{"formula": "UAc6O12", "sg": "R-3", "xc": "r²SCAN shifted to the HSE06 gap", "direct optical absorption onset E_onset at 1 μm⁻¹ [eV]": 4.32, "calculated optical absorption onset relative to E_g [eV]": 0.72, "direct optical absorption onset E_onset at 10 μm⁻¹ [eV]": 4.91, "direct-transition absorption coefficient α(589 nm) [per μm]": 0.00, "η_max of an ideal 0.5 μm thick solar cell (direct transitions only) [%]": 0.2}
{"formula": "KLiNd2Mo4O16", "sg": "C2/c", "xc": "r²SCAN shifted to the HSE06 gap", "remark": "4f levels left out", "direct optical absorption onset E_onset at 1 μm⁻¹ [eV]": 4.89, "calculated optical absorption onset relative to E_g [eV]": 0.12, "direct optical absorption onset E_onset at 10 μm⁻¹ [eV]": 5.11, "direct-transition absorption coefficient α(589 nm) [per μm]": 0.00, "η_max of an ideal 0.5 μm thick solar cell (direct transitions only) [%]": 0.0}
{"formula": "ordered PbZr0.75Ti0.25O3", "sg": "P1", "xc": "r²SCAN shifted to the HSE06 gap", "direct optical absorption onset E_onset at 1 μm⁻¹ [eV]": 4.06, "calculated optical absorption onset relative to E_g [eV]": 0.09, "direct optical absorption onset E_onset at 10 μm⁻¹ [eV]": 4.45, "direct-transition absorption coefficient α(589 nm) [per μm]": 0.00, "η_max of an ideal 0.5 μm thick solar cell (direct transitions only) [%]": 0.0}
{"formula": "C2H3KS3", "sg": "P21/c", "xc": "r²SCAN+rVV10 shifted to the HSE06 gap", "direct optical absorption onset E_onset at 1 μm⁻¹ [eV]": 3.52, "calculated optical absorption onset relative to E_g [eV]": 0.25, "direct optical absorption onset E_onset at 10 μm⁻¹ [eV]": 3.81, "direct-transition absorption coefficient α(589 nm) [per μm]": 0.00, "η_max of an ideal 0.5 μm thick solar cell (direct transitions only) [%]": 1.3}
{"formula": "CuFe2P4O14", "sg": "P21/c", "xc": "r²SCAN+U shifted to the HSE06 gap", "direct optical absorption onset E_onset at 1 μm⁻¹ [eV]": 4.04, "calculated optical absorption onset relative to E_g [eV]": 0.18, "direct optical absorption onset E_onset at 10 μm⁻¹ [eV]": 4.19, "direct-transition absorption coefficient α(589 nm) [per μm]": 0.00, "η_max of an ideal 0.5 μm thick solar cell (direct transitions only) [%]": 0.0}
{"formula": "ordered Rb0.5K1.5Te", "sg": "P-4m2", "xc": "r²SCAN+rVV10 shifted to the HSE06 gap", "direct optical absorption onset E_onset at 1 μm⁻¹ [eV]": 3.03, "calculated optical absorption onset relative to E_g [eV]": 0.16, "direct optical absorption onset E_onset at 10 μm⁻¹ [eV]": 3.65, "direct-transition absorption coefficient α(589 nm) [per μm]": 0.00, "η_max of an ideal 0.5 μm thick solar cell (direct transitions only) [%]": 4.1}
{"formula": "Li2CsBr3", "sg": "Pbcn", "xc": "r²SCAN+rVV10 shifted to the HSE06 gap", "direct optical absorption onset E_onset at 1 μm⁻¹ [eV]": 5.86, "calculated optical absorption onset relative to E_g [eV]": 0.10, "direct optical absorption onset E_onset at 10 μm⁻¹ [eV]": 6.83, "direct-transition absorption coefficient α(589 nm) [per μm]": 0.00, "η_max of an ideal 0.5 μm thick solar cell (direct transitions only) [%]": 0.0}
{"formula": "C11H10ClNO2S", "sg": "P-1", "xc": "r²SCAN+rVV10 shifted to the HSE06 gap", "direct optical absorption onset E_onset at 1 μm⁻¹ [eV]": 4.66, "calculated optical absorption onset relative to E_g [eV]": 0.01, "direct optical absorption onset E_onset at 10 μm⁻¹ [eV]": 4.85, "direct-transition absorption coefficient α(589 nm) [per μm]": 0.00, "η_max of an ideal 0.5 μm thick solar cell (direct transitions only) [%]": 0.0}